Calculated properties

| Compound | Symmetry | Theory | Remark | Energy of mixing from PdAu3 and PdCd3 in the I4/mmm structure [meV/atom] |
|---|---|---|---|---|
| PdCd2Au | #69 | GGA-PBEsol | doubtful: the cell and its end members may not have kept one structure | -113.8 |